Calculated properties

indium zinc oxide (amorphous, 1 In per 3 Zn), 13 non-hydroxyl O atoms (those within 4 Å of the defect) at interstitial H (charge -1; as a hydroxyl; nearest metals Zn at 2.2 Å, In at 2.4 Å, Zn at 2.5 Å, In at 2.6 Å and Zn at 2.6 Å)
functional: DFT-r2SCAN
remark: not checked against measurements; a learned potential made the glass; it may ionize in a larger cell; metals trap two of the electrons, and in HSE06 such forms are almost never as stable as charge +1; includes a lasting rearrangement of the glass; without the cell's charged background, about 0.2 eV higher per unit of positive charge
site-averaged initial-state O 1s CLBE shift relative to the same sites without the defect: 0.08 eV

low-density a-InGaZnO₄ model with ρ = 4.75 g·cm⁻³, In atom (with a share of the trapped electrons; neighbours O at 2.09, 2.13, 2.22 and 2.23 Å; nearest metal In at 2.72 Å; 3.64 Å from the defect) at interstitial H (charge -1; as a hydroxyl; nearest metals Ga at 2.4 Å, Zn at 2.6 Å, In at 2.8 Å, Zn at 3.3 Å and Zn at 3.4 Å)
functional: DFT-r2SCAN
remark: not checked against measurements; a learned potential made the glass; metals trap two of the electrons, and in HSE06 such forms are almost never as stable as charge +1; includes a lasting rearrangement of the glass; without the cell's charged background, about 0.2 eV higher per unit of positive charge; with the core hole its sign may differ
initial-state contribution to the In 1s binding energy shift from the average over In atoms in the defect-free film: -0.26 eV
ΔEB(In 1s, initial state) with respect to the same site in the defect-free cell: 0.56 eV

the gas-phase insertion AlH(CH3)2 + SiH2 → AlH(SiH2CH3)(CH3)
functional: ωB97X-D3(BJ)
Hirshfeld (stockholder) charge of aluminum in the product: 0.45 e
Hirshfeld (stockholder) charge of silicon in the product: 0.14 e

bare Ru(0001) surface, reaction Ru(acac)2(CO)2 → Ru(acac)2(CO)* + CO* (Ru(acac)2(CO)2 = bis(acetylacetonato)dicarbonylruthenium) at a full inhibitor layer of (dimethylamino)trimethylsilane (bound by SiMe3(NMe2) → SiC5H14N* + ½ H2; 1.9 per nm²), surface cell area 1.57 nm², p = 10 Pa
functional: transition-state theory on optB88-vdW//r2SCAN+rVV10
remark: not checked against measurements; a lower path may exist; from a constrained structure, not a true saddle; the inhibitors move aside, over an unknown barrier; the top may be a constrained point on the way into the layer; with estimated vibrations
Arrhenius activation energy of the surface reaction starting from the adsorbed state at 250 °C: 0.94 eV
log10(k/s⁻¹) from the adsorbed state at 250 °C: 4.7
log10 of the rate constant of the reverse reaction in s⁻¹ at 250 °C: 1.7
log10(r_fwd / s⁻¹) per site at 250 °C, reverse reaction neglected: -0.3

elementary step CH₂CH(CH₂)O* + * → CH₂CH(CH)O* + H* on Mo(321)
functional: r2SCAN+rVV10//rev-vdW-DF2
remark: the same calculation in rev-vdW-DF2 missed its lab check
Ea from the adsorbed reactant: 0.98 eV

amorphous indium gallium zinc oxide with an atomic ratio of In:Ga:Zn = 1:3:2, H atom (neighbours Zn at 1.60 Å (which has 3 O), Ga at 1.95 Å (4 O); nearest O at 2.46 and 2.52 Å) at an O vacancy holding one H (charge 0; as H on metal; the missing O was bonded to 2 Ga and 1 Zn; nearest metals Ga at 1.9 Å, Zn at 1.9 Å, Ga at 2.5 Å, Ga at 3.2 Å and In at 3.4 Å)
functional: DFT-r2SCAN
remark: not checked against measurements; a learned potential made the glass; this form is never the stable one in HSE06
isotropic ¹H HFCC: 10.2 MHz
¹H hyperfine interaction along the principal axis of weakest coupling: 9.0 MHz
¹H hyperfine coupling tensor principal component (intermediate in magnitude): 9.5 MHz
¹H hyperfine coupling tensor principal component (largest in magnitude): 12.1 MHz

Ge-O bond rupture in the SiGe-oxide model cluster Ge(OH)₃-OSi(OH)₃ by the F⁻ anion in aqueous media, 3 added explicit waters, c(etchant) = 1 mol/L, along the associative path
functional: ωB97M-V/SMD//B3LYP-D4
remark: this method missed its lab check
relative electronic energy of the pre-reactive complex (separated reactants set to zero): -91.3 kJ mol⁻¹
ΔE‡_el (separated reactants → TS1, Ge-F bond formation): -79.3 kJ mol⁻¹
relative electronic energy of the adduct intermediate (separated reactants set to zero): -99.7 kJ mol⁻¹
ΔE(TS2, Ge–O cleavage) relative to separated reactants: -35.8 kJ mol⁻¹
ΔE_elec of the product complex vs. separated reactants: -92.0 kJ mol⁻¹

RhBi3 (space group Pnma), r2SCAN structure, axes b < a < c
functional: LAK
remark: without dispersion, so weakly bound layers or chains may lie too far apart
ρ₀λ product along a (constant mean free path approximation): 33.5 ×10⁻¹⁶ Ω m²
ρλ along the b axis at constant λ: 15.5 ×10⁻¹⁶ Ω m²
ρ₀λ product along c (constant mean free path approximation): 28.9 ×10⁻¹⁶ Ω m²
ρλ product (constant mean free path, from the direction-averaged conductivity): 23.2 ×10⁻¹⁶ Ω m²

process NH₃ + SiBr(SiH₃)₃ → HBr + Si(NH₂)(SiH₃)₃ in the aqueous phase, purely implicit solvation in pure water, undissociated molecules at 1 M
functional: r2SCAN-D4/SMD//B3LYP-D4
remark: checked against only a few measurements
change in Gibbs energy on reaction at 25 °C: 61.6 kJ mol⁻¹

rutile TiO₂ codoped with 2 Ga_Ti and 2 Sb_Ti per 8 f.u., lowest arrangement found, stress-free, space group Cmmm, the ideal rutile cell's axes a ≤ b
functional: PBEsol on r2SCAN+rVV10 geometries
remark: not checked against measurements
mean Z*aa(Sb): 5.98 e
average Born effective charge of Sb along the b axis: 5.98 e
mean Z*cc(Sb): 5.11 e
mean Z*aa(O): -2.48 e
average Born effective charge of O along the b axis: -2.48 e
mean Z*cc(O): -2.94 e

aqueous conversion of [Pb(C3H4N2)(OH)(H2O)2]⁺ (distorted seesaw, singlet, ligand bound by 1 ring N, protonated at ring N) to [Pb(C3H4N2)(OH)]⁺ (bent, singlet, ligand bound by 1 ring N, protonated at ring N), balanced by liquid water; ligand, in any protonation state: pyrazole
functional: ωB97M-V/SMD//B3LYP-D4 with no outer waters
remark: not checked against measurements
standard Gibbs energy difference (products − reactants) at 25 °C: 6.5 kJ mol⁻¹

near-interfacial V_O defect with one Cl atom added, a-Al₂O₃ on a-In₃GaZn₂O₈, a-In₃GaZn₂O₈ side of interface 1, d = 0.4 Å
functional: DFT-HSE06
remark: one site in one model; a lower structure may be missing; not checked against measurements
reaction energy of passivation with Cl₂ as the atomic reservoir, EF at midgap of amorphous In₃GaZn₂O₈ (negative if exothermic): -0.18 eV
E_reaction (passivation by HCl, −1/2 H₂) at EF = E_midgap of a-In₃GaZn₂O₈, negative for exothermic: 0.80 eV

gas-phase reaction CoCp(C2H4)2 → CoCp(C2H4) + C2H4
functional: a collision-limit estimate on ωB97M(2)//PBE0-D3(BJ)
remark: not checked against measurements; far from the other functionals
maximum possible log10 k∞ at 200 °C, k∞ in s⁻¹: -6.7
maximum possible log10 k∞ at 300 °C, k∞ in s⁻¹: -2.2
maximum possible log10 k∞ at 400 °C, k∞ in s⁻¹: 0.9

Sr-substituted polar orthorhombic ZrO₂ with Sr on 6.25% of cation sites and 3.12% of the O sites vacant to compensate it, (001) film, 0% biaxial strain, Zr₃₀Sr₂O₆₂ SQS cell, single domain, axis 1 = long axis, axis 3 ∥ P (fluorite reference)
functional: DFT-PBEsol
remark: not checked against measurements
stiffness matrix element C44: 76 GPa
stiffness matrix element C55: 68 GPa
stiffness matrix element C66: 94 GPa

the reaction SiHN(CH3)2* → N(CH3)2* + SiH* on Si-terminated tetragonal MoSi2(112)
functional: optB88-vdW//rev-vdW-DF2
remark: not checked against measurements; the surface itself rearranges
reaction energy relative to isolated adsorbed species, without coadsorbate interactions: -0.02 eV

gaseous ScOF, name: fluorooxoscandium
functional: PBE0-D3(BJ)//ωB97X-D3(BJ)
remark: not checked against measurements
first vertical ionization energy: 9.92 eV
IP_ad: 9.23 eV
vertical first electron affinity: 1.19 eV
electron affinity (adiabatic): 1.26 eV
vertical detachment energy of the anion: 1.32 eV

F_ad on free-standing ML GaS
functional: dielectric-dependent range-separated hybrid r2SCAN
favoured charge state q for EF in the middle of the gap: 0.00 e
highest thermodynamically stable charge state: 1 e
lowest stable charge state: -1 e

OH adsorbed on bare NiSi(010), in the setting Pnma, whose b is the shortest axis, coverage 0.89 per nm², intact
functional: r2SCAN+rVV10
remark: the thin slab distorts; the surface is metastable, as it has a lower form
Bader net charge on the adsorbed molecule or its fragments: -0.84 e
work function shift upon adsorption: 0.07 eV
adsorbate spin magnetic moment from Hirshfeld partitioning (absolute value): 0.00 μB

wz-ZnO with Hf and compensating vacancies on 4.17% and 4.17% of the cation lattice sites, respectively, cell and ions relaxed to zero stress, single Zn₄₄Hf₂O₄₈ SQS cell
functional: DFT-PBEsol
remark: not checked against measurements; the gap is narrow, which makes responses unsure
static dielectric constant perpendicular to c at fixed strain: 10.10
static dielectric constant along c at fixed strain: 11.95

HfBi₂ (space group Pnnm), r2SCAN-optimized geometry with lattice parameters c < a < b
functional: LAK + Boltzmann transport with a constant mean free path
remark: the same calculation in r2SCAN missed its lab check; without dispersion, so weakly bound layers or chains may lie too far apart; the mean Hall coefficient's sign depends on the scattering that is assumed; so anisotropic that a polycrystal's value can lie far from the mean
normal Hall coefficient at 295 K (low field along a, negative for n-type conduction): 32.8 ×10⁻¹⁰ m³/C
low-field ordinary Hall constant at 295 K for a field applied along the b direction (positive if hole-like): 17.5 ×10⁻¹⁰ m³/C
low-field ordinary RH (295 K, H ∥ c): 0.458 ×10⁻¹⁰ m³/C
low-field ordinary Hall constant at 295 K, averaged over field directions (positive if hole-like): 16.9 ×10⁻¹⁰ m³/C

scandium trialuminide (space group Pm3̄m), Cl bound to the Sc vacancy, Cl at a site neighboring 12 Al
functional: r2SCAN+rVV10 on rescaled r2SCAN geometries
remark: not checked against measurements
interstitial Cl–vacancy binding energy without zero-point correction (positive = attractive): 2.62 eV
Cl–vacancy binding energy (relative to interstitial Cl, positive for attraction, with r2SCAN ZPE correction): 2.63 eV

wurtzite AlN with 33.3% Y on the cation sublattice, cell and ions relaxed to zero stress, single Al₃₂Y₁₆N₄₈ SQS cell
functional: r2SCAN+rVV10
remark: this method missed its lab check
electronic dielectric constant in the basal plane: 5.18
ε∞ (E ∥ c): 5.25

reaction Mo((CH3)3CN)(N(CH3)2)2* → Mo(N(CH3)2)2* + (CH3)3CN* on Mo/N-terminated β-Mo2N(001)
functional: optB88-vdW//rev-vdW-DF2
remark: this method puts whole depositions too far uphill
reaction energy relative to isolated adsorbed species, without coadsorbate interactions: -0.07 eV

wurtzite AlN with 8.33% Lu on the cation sublattice, (0001) film, 0% biaxial strain, one Al₄₄Lu₄N₄₈ SQS
functional: r2SCAN+rVV10
crystal density: 4.097 g/cm³
effective polar optical phonon frequency in the plane normal to c: 651 cm^-1
effective polar phonon frequency along c: 582 cm^-1

SiH(ads) → H(ads) + Si(ads) on Rh(211) with 20.6 Si atoms per nm² preadsorbed, supercell area of 1.07 nm²
functional: optB88-vdW//rev-vdW-DF2
remark: the same calculation in rev-vdW-DF2 missed its lab check on clean surfaces' barriers; the surface itself rearranges; the layer rearranges into a lower form than its reference; an adsorbed state may be short-lived; the layer has a lower arrangement that the search missed; the barrier may be too high, as the path starts above the reactants' lowest state; counts from the reactant's rearranged layer; the top may be too high, as its layer is in a higher form than the reactant's; a lower path, on which other bonds change too, may exist
reverse activation energy relative to the separately adsorbed products: 1.06 eV

gas-phase dissociative electron attachment e⁻ + i-C3F7 → CF3CF⁻ + CF3, parent molecule: heptafluoroisopropyl radical
functional: r2SCAN-D4//ωB97X-D3(BJ)
remark: not checked against measurements
thermochemical threshold Eth(0 K): 1.82 eV

a free-standing (100) film of 2 cation layers cut from polar orthorhombic (Pca21) Hf0.5Zr0.5O2, polar axis c, Hf and Zr in alternate planes, with 2 H2O taken up on each face per 26 Å² cell
functional: PBEsol on r2SCAN+rVV10 geometries
remark: the same calculation in r2SCAN+rVV10 missed its lab check
γ_surf (mean of both faces, relative to the crystal and free H2O at 0 K): -0.19 J/m2

isolated system of one neutral fluorine atom and one neutral chromium atom, CM-frame energies, classical scattering off the repulsive wall of the lowest electronic state found
functional: scalar-relativistic CCSD(T)
remark: not checked against measurements
diffusion cross section at 100 eV: 2.18 Å²
diffusion cross section at 300 eV: 1.24 Å²
diffusion cross section at 1000 eV: 0.618 Å²

densified a-SiO₂, one Ar atom, lowest-energy interstitial site of one cell, centre 2.99 Å from the nearest pristine host atom, shortest contact with the host Ar···O 3.03 Å, static configuration
functional: r2SCAN+rVV10
remark: the glass is a bond-switching model
highest harmonic frequency from the guest-only partial Hessian: 120 cm^-1
ω_harm of the guest (2nd highest mode, fixed host): 100 cm^-1
ω_harm of the guest (3rd highest mode, fixed host): 60 cm^-1

the gas-phase dissociative ionization e⁻ + CrOCl → CrCl⁺ + O + 2 e⁻
functional: CCSD(T)//ωB97X-D3(BJ)
remark: not checked against measurements; some of this molecule's thresholds have a large triples correction
thermochemical threshold Eth(0 K): 13.40 eV

zincblende Ge₀.₅Si₀.₅ (space group F4̄3m), substitutional Mn impurity at the Ge site
functional: DFT-r2SCAN
unpaired-electron count n_unp at a net charge of +1: 2
unpaired-electron count n_unp at a net charge of 0: 3
unpaired-electron count n_unp at a net charge of -1: 4
unpaired-electron count n_unp at a net charge of -2: 5
μ_Mn in the PAW sphere at defect charge state q = +1: 3.20 μB
μ_Mn in the PAW sphere at defect charge state q = 0: 3.42 μB

gallium zinc oxide (amorphous, 1 Ga per 1 Zn), Ga atom (bonded to 3 O and 1 H; to 4 O without the defect; 1.73 Å from the defect) at an O vacancy holding one H (charge +1; as H on metal; the missing O was bonded to 3 Ga; nearest metals Ga at 1.7 Å, Ga at 2.0 Å, Ga at 2.7 Å, Zn at 3.2 Å and Zn at 3.2 Å)
functional: HSE06 on r2SCAN geometries
remark: such values missed their lab check; a learned potential made the glass
C_Q(⁷¹Ga): 25.8 MHz